First-principles data

the gas-phase proton-transfer reaction AlFI2 + HI → AlI3 + HF was studied in ωB97X-D3(BJ), where its r_Al–I (new bond in product 1) equals 2.43 Å, its Mayer bond order of the new Al-I bond in the first product equals 1.29, its first product's Hirshfeld charge on aluminum equals 0.35 e, its H-F distance (new bond, second product) equals 0.93 Å and its second-product Mayer bond order for the newly created H–F bond equals 0.97.